| Formula | Symmetry | Case | Method | Computed band gap [eV] |
|---|---|---|---|---|
| trigonal SnPbMgS3(11-20) slab | No. 156 | 9.9 Å thick film | GGA-PBEsol | 0.7 |
| monoclinic W7CrB8 | No. 5 | - | GGA-PBEsol | 0.0 |
| NiAlGe | F-43m | - | HSEsol | 0.0 |
| triclinic Tl4HgS2 | No. 2 | - | HISS+SOC | 0.6 |
| cubic BiInRh(110) slab | No. 216 | 6.8 Å thick film | HSE06 | 0.0 |
| ZrSnS4 | Pmc21 | sheet, 2 layers | LAK | 1.0 |
| tetragonal GaTaSc(100) slab | No. 129 | 9.7 Å thick film | PBEsol+SOC | 0.0 |
| monoclinic Al7Ag3(110) slab | No. 12 | 5.8 Å thick film | HSE06 | 0.0 |
| CaLa5 | P4/mmm | - | HSEsol | 0.0 |
| monoclinic Cr2Sr3O8 | No. 5 | - | GGA-PBEsol | 0.0 |
| orthorhombic V3C2 | No. 63 | - | vdW-DF3-opt1 | 0.0 |
| rhombohedral ordered Mg0.2Cd0.2Zn0.6Te(11-20) slab | No. 160 | 6.6 Å thick film | HSE06 | 2.5 |